{"compound": "monoclinic HfO2(001) between Ti3AlC(001) electrodes", "system": "interstitial O (2.1 Å into the monoclinic HfO2(001) from the electrode's outer plane; nearest its centre are O at 0.0 Å, Hf at 2.0 Å and Hf at 2.1 Å) in a stack", "method": "PBEsol on r2SCAN geometries", "remark": "atoms' shifts narrowly missed their lab check; one small model of the interface; includes a wider rearrangement of the stack; the stack's own moments are left out", "change in initial-state O 1s binding energy caused by the defect at one atom 3.4 Å from its centre [eV]": 0.18, "change in initial-state Hf 4f binding energy caused by the defect at one atom 3.6 Å from its centre [eV]": -0.14, "defect-induced O 1s core-level binding energy shift (initial-state approximation, mean of 2 atoms at 3.8 Å from the defect centre) [eV]": 0.00}
{"compound": "aqueous conversion of [CoCl(H2O)5]²⁺ (octahedral, singlet) to [CoCl(H2O)5]²⁺ (octahedral, quintet)", "method": "LC-ωPBE-D3(BJ)/SMD//B3LYP-D4 with no outer waters", "remark": "not checked against measurements", "Gibbs energy change under standard-state conditions at 25 °C [kJ mol⁻¹]": 33.8}
{"compound": "a-InGaZnO₄ (low density, 5.24 g/cc)", "system": "O atom (bonded to 1 In and 2 Ga; 3.56 Å from the defect) at interstitial H (charge +1; as a hydroxyl; nearest metals In at 2.8 Å, Zn at 2.9 Å, In at 3.0 Å, Zn at 3.0 Å and In at 3.1 Å)", "method": "r2SCAN", "remark": "such values missed their lab check; a learned potential made the glass; includes a lasting rearrangement of the glass", "¹⁷O quadrupolar coupling constant C_Q [MHz]": 5.47, "η (EFG)": 0.36}
{"compound": "the reaction BOH* → OH* + B* on Mo(110)", "method": "r2SCAN+rVV10//rev-vdW-DF2", "remark": "the same calculation in rev-vdW-DF2 missed its lab check", "reaction barrier measured from the adsorbed reactant [eV]": 1.34}
{"compound": "Al(C2H5)2Cp adsorbed on Al-terminated RuAl(100)", "method": "r2SCAN+rVV10//rev-vdW-DF2", "remark": "the same calculation in rev-vdW-DF2 missed its lab check", "formation energy (against Al(C2H5)2Cp(g)) [eV]": -1.77, "formation energy, ΔE_form, using solid Al, CH₄ gas and H₂ gas as references [eV]": 7.90}
{"compound": "an isolated pair of neutral Zn and Ir atoms", "system": "lowest electronic state found, head-on collision, by centre-of-mass energy", "method": "scalar-relativistic PBE0", "remark": "not checked against measurements", "minimum approach distance at an energy of 300 eV [Å]": 0.881, "minimum approach distance at an energy of 1000 eV [Å]": 0.660, "minimum approach distance at an energy of 3000 eV [Å]": 0.4872}
{"compound": "a free-standing (-101) film of 8 cation layers cut from monoclinic (P21/c) ZrO2", "system": "with 3 × (O added as a peroxide) on each face per 35 Å² cell", "method": "LDA on r2SCAN+rVV10 geometries", "remark": "not checked against measurements", "γ_surf (mean of both faces, relative to the crystal and free O2 at 0 K) [J/m^2]": 1.6, "relative energy ΔE taking the bulk m-phase (P21/c) and isolated O₂ at 0 K as zero [meV per cation]": 450.8, "ΔE_rxn for bare film + O₂ → surface peroxide, per O added (negative if exothermic) [eV]": 0.086, "absolute vacuum-level difference between the two surfaces [eV]": 0.00}
{"compound": "amorphous oxide with a metal composition of In:Ga:Zn = 4:2:3", "system": "O atom (bonded to 2 In and 2 Ga at 1.92 to 2.39 Å), undefected host, quenched structure no. 4", "method": "r2SCAN with semicore states", "remark": "such values missed their lab check; a learned potential made the glass", "¹⁷O quadrupolar coupling constant C_Q [MHz]": 2.39}
{"compound": "bixbyite In₂O₃", "system": "vanadium-on-indium substitution, In sublattice position coordinated by 6 O atoms, mean separation 2.19 Å, total spin magnetization 1 μB (charge state +1), 2 μB (charge state 0)", "method": "r2SCAN", "remark": "one charge would lose its carrier to a band; such energies were too low in their lab check", "vertical photoionization energy for electron emission from charge state 0 [eV]": 0.63}
{"compound": "polar orthorhombic (Pca21) HfO₂ with Ca on 6.25% of the cation sites and compensating vacancies on 3.12% of the O sites", "system": "(111) film, in-plane biaxial strain 0%, a single quasi-random Hf₃₀Ca₂O₆₂ configuration", "method": "r2SCAN+rVV10", "average dynamical charge of Ca, Born (transverse) [e]": 2.54, "average dynamical charge of Hf, Born (transverse) [e]": 5.14, "average dynamical charge of O, Born (transverse) [e]": -2.57}
{"compound": "the reaction Al(CH3CH(CH2)CH3)3* → Al(CH3CH(CH2)CH3)2* + CH3CH(CH2)CH3* on Al/Ni-terminated NiAl(110) precovered with 12.2 Al per nm²", "system": "1.64 nm² cell", "method": "RPBE//rev-vdW-DF2", "remark": "the reactant is unbound in this method, so this means little", "reaction barrier measured from the adsorbed reactant [eV]": 0.04}
{"compound": "lone nickel adatom on suspended monolayer graphene with a single C vacancy whose 3 bordering atoms are all nitrogen substitutionals", "system": "at the first-order saddle point of the penetration path", "method": "r2SCAN+rVV10", "distance of the atom from the monolayer mid-plane [Å]": 0.00, "Q_B(Ni) [e]": 0.83, "site-projected moment of Ni (Hirshfeld scheme) [μ_B]": 0.77, "total spin moment M_tot [μ_B]": 1, "shortest Ni-N distance [Å]": 1.71, "deformation energy, E_def, of the 2D sheet [eV]": 1.42}